Calculated properties

Task: estimate the DFT-PBEsol result for diffusion of the F interstitial or interstitialcy along the Σ5 (310)[001] symmetric tilt grain boundary in rock-salt TiN (remark: not checked against measurements).
Answer: segregation energy relative to the same defect in bulk TiN (negative = favourable) -5.23 eV